Computed values

C49 titanium disilicide (space group Cmcm), neutral interstitial H, cell size N_atoms = 30
functional: GGA-PBEsol
largest displacement of a host atom: 0.159 Å

AlGa2As3 (space group P3m1), neutral interstitial Li, cell size N_atoms = 36
functional: GGA-PBE
largest displacement of a host atom: 0.120 Å